compound, case, functional, remark, Gibbs energy of the product complex relative to the separated reactants (25 °C) [kJ/mol]
"reaction in which OH⁻, accompanied by N(CH3)4⁺, splits the Si–N bond of the silicon nitride model fragment Si(NH2)(OH)2-NH2 in an aqueous medium", "1 M pre-complexed etchant, +3 explicit H2O, associative route", LC-ωPBE-D3(BJ)/SMD//B3LYP-D4, this method missed its lab check, -52.1